Computed values

| crystal | symmetry | case | method | remark | result | expt. |
|---|---|---|---|---|---|---|
| monoclinic cesium hexachloroantimonate(V) (CsSbCl6) | C2/c | - | DFT (PBE) | - | magnetic moment 0.0 μB/atom | - |
| tetragonal BrSe2Tl5 | I4/mcm | - | DFT (r2SCAN) | - | shear modulus 11 GPa; Young's modulus 29 GPa | - |
| orthorhombic CaS4Y2 | Pnma | - | r²SCANh | - | calculated least direct gap 2.51 eV; density 3.46 g/cm³; energy above competing phases 0 meV/atom | density = 3.48 g/cm³ (Yb3S4 type, low-temperature modification, X-ray) |
| Ca2Fe2Mo3O9 | Cm | - | r²SCAN+U | - | density 5.61 g/cm³; energy above competing phases 21 meV/atom | - |
| monoclinic At2AuCl | Cm | - | hybrid DFT (HSE06) | - | calculated band gap 1.3 eV | - |
| cubic EuLi2Pb | Fm-3m | - | r²SCAN+rVV10 | - | density 7.00 g/cm³; energy above competing phases -32 meV/atom; cohesive energy 2.69 eV/atom; states at Fermi level 0.14 per eV per atom | - |
| tetragonal CaLi2P3Ru3 | P4/nmm | - | DFT (PBEsol) | - | density 5.13 g/cm³; states at Fermi level 0.19 per eV per atom | - |
| LiRuF6 | R-3 | - | DFT (PBE) | - | magnetic moment 0.0 μB/atom | - |
| orthorhombic CoLuSi | Pnma | - | DFT (r2SCAN) | - | calculated band gap 0.0 eV | - |
| Gd2Mg2W3O14 | C2 | - | r²SCAN+U | - | calculated band gap 3.3 eV | - |
| rhombohedral Ca3MoP3 | R-3 | - | DFT (r2SCAN) | - | volume 25 Å³/atom | - |
| KPd2P | P4/nmm | - | DFT (r2SCAN) | - | volume 23 Å³/atom | - |
| orthorhombic B2FeRuTi2 | Pmn21 | - | DFT (PBEsol) | - | formation energy -0.7 eV/atom | - |
| HgFe2S4 | P-42m | - | DFT (r2SCAN) | - | magnetic moment 0.0 μB/atom | - |
| tetragonal H5MnRb3 | I4/mcm | - | DFT (r2SCAN) | - | spin polarisation of a current along its best direction 0.0 %; largest altermagnetic splitting 0.00 eV; mean altermagnetic splitting 0.000 eV | - |
| tetragonal Ga3Nb | I4/mmm | - | DFT (r2SCAN) | - | shear modulus 98.3 GPa; Young's modulus 238 GPa | - |
| cubic FH2Nd | Fm-3m | - | DFT (r2SCAN) | - | formation energy -1.7 eV/atom | - |
| La6Mn4P4O7 | Pccm | - | DFT (r2SCAN) | - | largest atomic moment 3.77 μB; magnetisation 0.00 T | - |
| orthorhombic ordered Rb0.5K0.5O | Imm2 | - | QSGW | - | calculated band gap 6.7 eV | - |
| orthorhombic AcLaO6Ti2 | Imm2 | double counting: following, kelvin: 600 | PBEsol+DMFT at 600 K, paramagnetic | - | paramagnet's gap by DMFT 0.0 eV; mass enhancement by DMFT 2.1; electronic heat capacity coefficient γ by DMFT, per formula unit 26.2 mJ/(mol K²); paramagnet's largest lasting local moment along one axis by DMFT 0.5 μB; largest instantaneous local moment along one axis by DMFT 1.35 μB | - |
| tetragonal BeCl4Li2 | I-42m | - | r²SCANh | - | calculated band gap 7.7 eV | - |
| orthorhombic NbO6V2 | Pmn21 | - | PBE+U | - | magnetic moment 0.3 μB/atom | - |
| MgGa2Te4 | I-4 | - | hybrid DFT (HSE06) | - | calculated band gap 2.2 eV | - |
| cubic NiSnTh | F-43m | - | DFT (r2SCAN) | - | formation energy -0.7 eV/atom | - |
| tetragonal LiLuO2 | I41/amd | - | hybrid DFT (HSE06) | - | calculated least direct gap 5.87 eV | - |
| Cs3NiO2(O2)2 | C2 | - | r²SCAN+U | - | density 3.70 g/cm³ | - |
| monoclinic ordered Hg0.5Cd0.5O | C2/m | - | DFT (r2SCAN) | - | density 8.89 g/cm³; energy above competing phases -23 meV/atom; cohesive energy 2.66 eV/atom | - |
| triclinic Cl6Cs2Fe2O | P-1 | - | r²SCAN+U+rVV10 | - | density 2.97 g/cm³ | - |
| monoclinic FeH4NS2 | C2/c | - | DFT (r2SCAN) | - | largest atomic moment 3.27 μB; magnetisation 0.00 T; lead of parallel spins over the best other order -567 meV per magnetic atom | - |
| tetragonal Al2HgO8P2 | I-42m | - | DFT (r2SCAN) | - | magnetic moment 0.0 μB/atom | - |
| hexagonal Ir3Th7 | P63mc | - | DFT (r2SCAN) | - | formation energy -0.7 eV/atom | - |
| tetragonal Br8Li6Rh | I4/mmm | - | DFT (r2SCAN) | the magnetic order is undecided | magnetic moment 0.1 μB/atom | - |